Computed values

crystal, symmetry, case, functional, remark, result
reaction ScCp2Cl* + H* → ScCpCl* + CpH* on Sc/Si-terminated ScSi(010) (axes c < a < b), -, -, harmonic transition-state theory on optB88-vdW//rev-vdW-DF2, "the same calculation in rev-vdW-DF2 missed its lab check on barriers; the saddle is only one stage's, and another may be higher; DFT didn't follow the whole path", log10 of the forward rate constant in site⁻¹ s⁻¹ at 200 °C and unit coverages -1.2; log10 of the forward rate constant in site⁻¹ s⁻¹ at 300 °C and unit coverages 1.3; log10 of the forward rate constant in site⁻¹ s⁻¹ at 400 °C and unit coverages 3.1
gas-phase dissociation SiF4(PMe3)⁺ (in loosely held pieces) → SiF4⁺ + PMe3, -, -, ωB97M-V//ωB97X-D3(BJ), not checked against measurements, reaction energy for dissociation at 0 K 7.45 eV
amorphous indium gallium zinc oxide with an atomic ratio of In:Ga:Zn = 1:3:6, -, "Zn atom (neighbours O at 1.92, 1.98, 2.15, 2.22 and 2.30 Å; nearest metal Ga at 2.80 Å; 3.67 Å from the defect) at interstitial H (charge +1; as a hydroxyl; nearest metals Zn at 2.4 Å, Ga at 2.4 Å, Ga at 2.5 Å, Ga at 2.5 Å and Zn at 2.6 Å)", r2SCAN meta-GGA, "not checked against measurements; a learned potential made the glass; includes a lasting rearrangement of the glass; without the cell's charged background, about 0.2 eV higher per unit of positive charge; with the core hole its sign may differ", "ΔE_B(Zn 1s, initial state) with respect to the pristine-film Zn average -0.32 eV; initial-state zinc 1s core-electron binding energy minus that of the same atom without the defect 0.26 eV"
gas-phase dissociation W(NtBu) → W + NtBu, -, -, B2GP-PLYP-D3(BJ)//ωB97X-D3(BJ), not checked against measurements; spin-contaminated; a ground state's spin is unsure, "bond strength (BDE, 0 K) 5.82 eV"
the gas-phase dissociation C2H5Cl⁻ (in loosely held pieces) → CH3CHCl + H⁻, -, parent molecule: chloroethane, ωB97M-V//ωB97X-D3(BJ), not checked against measurements, reaction energy for dissociation at 0 K 3.51 eV
Zr + Au system (two neutral atoms in free space), -, "lowest electronic state found, spin-unrestricted", scalar-relativistic ωB97M-V, unlike r2SCAN's, 2M_S at R = 0.6 Å 3; 2M_S at R = 0.7 Å 1; 2M_S at R = 0.9 Å 1; 2M_S at R = 2 Å 1
"SiOCN (amorphous, 11 at% H, model formula Si₄₀O₄₀N₁₈C₁₀H₁₄)", -, "one HCl molecule, at one cell's lowest site, centred 2.7 Å from the nearest atom of the undisturbed glass, closest contact H to O 1.74 Å", r²SCAN on r²SCAN+rVV10 geometries, "not checked against measurements; the glass is a bond-switching model; for the intact gas, which may also react with the glass", "gas insertion energy E_ins (w.r.t. the free gas, negative for binding) -0.37 eV"
scandium trialuminide (Al₃Sc), Pm3̄m, "free-standing (111) nanofilm (thickness 0.24 nm), 1 atomic layer", RPBE on rescaled r²SCAN geometries, this method missed its lab check on elements' work functions, work function Φ 4.11 eV
wurtzite GaN doped with 4.17% La on the cation sites, -, "stress-free, one quasi-random Ga46La2N48 cell", r2SCAN meta-GGA, the same calculation in r2SCAN+rVV10 missed its lab check, electronic dielectric constant in the basal plane 5.60; optical dielectric constant along the c-axis 5.74
the reaction Al(CH3)F* → Al(CH3)* + F* on Rh(111), -, -, harmonic transition-state theory on RPBE//rev-vdW-DF2, -, "200 °C forward rate constant, log10(k/s⁻¹) -0.2; 300 °C forward rate constant, log10(k/s⁻¹) 2.3; 400 °C forward rate constant, log10(k/s⁻¹) 4.0; log10 of the reverse rate constant in s⁻¹ at 300 °C, per site at unit coverages 12.7"
Be + Ge system (two neutral atoms in free space), -, lowest electronic state found, scalar-relativistic r²SCAN, -, highest occupied orbital eigenvalue ε_H at 0.8 Å -6.43 eV; highest occupied orbital eigenvalue ε_H at 0.9 Å -6.20 eV; highest occupied orbital eigenvalue ε_H at 1 Å -5.94 eV; highest occupied orbital eigenvalue ε_H at 1.1 Å -5.72 eV; highest occupied orbital eigenvalue ε_H at 1.2 Å -5.36 eV; highest occupied orbital eigenvalue ε_H at 1.3 Å -5.03 eV
gas-phase reaction SbCl2Br → SbCl2 + Br, -, -, a collision-limit estimate on CCSD(T)//PBE0-D3(BJ), not checked against measurements, log10 of the upper-bound first-order rate constant (s⁻¹) in the high-pressure limit at 200 °C -13.2; log10 of the upper-bound first-order rate constant (s⁻¹) in the high-pressure limit at 300 °C -8.1; log10 of the upper-bound first-order rate constant (s⁻¹) in the high-pressure limit at 400 °C -4.5
bare Mo(110) vs. a-SiO₂ (4.1 OH/nm²), -, "initial uptake of tetrakis(dimethylamido)molybdenum after the inhibitor acetic acid (100 Pa; a full layer wherever it stays), precursor at 10 Pa", transition-state theory on rev-vdW-DF2//r²SCAN+rVV10 (no better than guessing on published processes), "this method missed its lab check on sticking probabilities; first steps on ideal surfaces, not a film's selectivity; one patch of a glass that a learned potential made; the limits are for a further step that takes 1 s or no time; the slab has a lower form; this approach missed its lab check on selectivity; uptake on SiO2 is rough", lower limit of the common logarithm of the Mo(110)-to-SiO₂ uptake-rate ratio at 150 °C -0.1; upper limit of log10 of the uptake rate on Mo(110) over that on SiO₂ at 150 °C 3.6
ScAgGe, P6̄2m, r2SCAN structure, r2SCAN meta-GGA, -, average Fermi velocity 3.26 ×10⁵ m/s
HfZrO4, P-1, "Ge on Zr's site, an ordered alloy", DD-RSH-CAM, the carriers may be the host's own; a charge may not be stable, most positive thermodynamically stable charge state 2 e
"Ru (0001), bare", -, "reaction Hf(NEtMe)4 → C12H31HfN4* + H* (by C-H scission; Hf(NEtMe)4 = tetrakis(ethylmethylamido)hafnium) at a full inhibitor layer of butanal (bound by butanal → C4H7O* + ½ H2; 3.8 per nm²), less one molecule per cell,, 1.57 nm² cell", r²SCAN+rVV10, "the inhibitors move aside, over an unknown barrier", reacting C-H distance at the transition state 1.47 Å; reacting H-Ru distance at the transition state 1.81 Å; reacting C-Ru distance at the transition state 3.14 Å